First-principles data

one-shot HSE06 on r2SCAN+rVV10 orbitals and geometries gives a free-standing (001) slab of monoclinic (P21/c) HfO$_2$ with 6 cation layers (2×1 cell, bare, doped with 2 Al for Hf and 1 O vacancy per 53 Å² cell, dopants in the second cation layer) (remark: the same calculation in r2SCAN+rVV10 missed its lab check) an energy of segregation from the centre of the film (negative if exothermic) of -0.426 eV per Al.